{"formula": "Bi3As5Te6", "sg": "Pm", "case": "-2% biaxial strain in the (001) plane", "xc": "r2SCAN", "unit-cell edge length a [angstrom]": 7.077, "unit cell dimension b [angstrom]": 4.100, "c-axis lattice parameter [angstrom]": 14.84, "ρ_calc [g/cm3]": 6.933, "average nearest-neighbor distance ⟨dNN⟩ [angstrom]": 2.762, "shortest Bi nearest-neighbour distance [angstrom]": 2.766}
{"formula": "Ti3Nb3Ir2", "sg": "Pmm2", "xc": "r2SCAN", "remark": "doubtful: a label or description may not fit the structure that was computed", "unit-cell edge length a [angstrom]": 5.075, "unit cell dimension b [angstrom]": 5.088}
{"formula": "MgBe2Zn2S5", "sg": "R3m", "case": "-2% biaxial strain in the (10-10) plane", "xc": "r2SCAN", "average volume per atom [Å3/atom]": 17.6}
{"formula": "MgCdHg2Se4", "sg": "P3m1", "case": "-2% biaxial strain in the (0001) plane", "xc": "PBEsol", "average volume per atom [Å3/atom]": 27.5}
{"formula": "HfOBr2", "sg": "R3m", "case": "at 0.5 GPa", "xc": "r2SCAN", "theoretical band gap [eV]": 2.84}
{"formula": "ordered Rb0.25K0.75I", "sg": "Cmmm", "xc": "HSE06", "Debye temperature ΘD from the average sound velocity [K]": 124.0}
{"formula": "AuAl8", "sg": "I4/mmm", "case": "+1.5% biaxial strain in the (100) plane, other dimensions held", "xc": "r2SCAN", "density of states within about 0.2 eV of the Fermi energy [states/eV per atom]": 0.314, "strain energy [meV/atom]": 5.175, "direction-averaged in-plane stress σip (positive for tension) [GPa]": 3.316}
{"formula": "Zr5In3", "sg": "Cmmm", "xc": "r2SCAN", "density of states within about 0.2 eV of the Fermi energy [states/eV per atom]": 0.847}
{"formula": "InAl3SbAs3", "sg": "P3m1", "case": "+1% biaxial strain in the (0001) plane", "xc": "PBEsol", "hole eff. mass (directional harmonic avg.) [m0]": 0.182, "strain energy [meV/atom]": 2.084, "direction-averaged in-plane stress σip (positive for tension) [GPa]": 1.296}
{"formula": "Mg2CuAlTe4", "sg": "I-42m", "xc": "LDA", "electron effective mass m* [m0]": 0.14}
{"formula": "YInCO", "sg": "P63mc", "xc": "AM05", "E_f [eV per atom]": -1.12}
{"formula": "WCo5", "sg": "Cmmm", "xc": "PBEsol", "density of states within about 0.2 eV of the Fermi energy [states/eV per atom]": 1.277, "spin polarization around the Fermi energy [%]": -25.92}